monolayer TiS3 on Ag(100)
functional: r²SCAN+rVV10 with HSE06 band edges
remark: this method failed a lab check: a barrier's change between two contacts, against spectra
electron injection barrier: 0.160 eV
hole injection barrier: 0.955 eV

In(110) on a GaP(100) substrate
functional: r²SCAN+rVV10 with HSE06 band edges
remark: this method failed a lab check: a barrier's change between two metals on one substrate
electron injection barrier: 1.50 eV
hole injection barrier: 0.714 eV
experiment: In on GaP: Schottky barrier for holes = 1.04 eV ((110) face, laterally homogeneous, image-force corrected, I/V)